When a 2D slab of WSnS2Te2 in Cm (layer number N = 1) is calculated with HSE06, the calculated band gap is 0.0 eV.
We ran r²SCAN on a (11-20) surface slab of RbBS2 (slab thickness of about 8 Å) and found that its calculated band gap is 3.1 eV.